First-principles data

InZnSr4 [#123], neutral Sr vacancy (4-fold site), 24-atom host supercell, chemical potentials taken from the elemental phases / PBEsol (remark: doubtful: a label or description may not fit the structure that was computed) / formation energy E_f 1.50 eV
PdK2Te2 [#71] / HSE06 / calculated lowest direct band-gap energy E_dir 1.915 eV
AgRuO3 [#47], neutral O vacancy (2-fold site), 30-atom host supercell, chemical potentials taken from the elemental phases / HSE06 (remark: doubtful: it includes the strain energy of another functional's geometry) / formation energy E_f 2.89 eV
Nb5Se4 [#87], Zn incorporated on the Nb sublattice (7-fold site), substitution level 1/15 / GFN1-xTB (tight binding) / density of electronic states g(E) within roughly 0.4 eV on either side of the Fermi level 1.560 states/eV per atom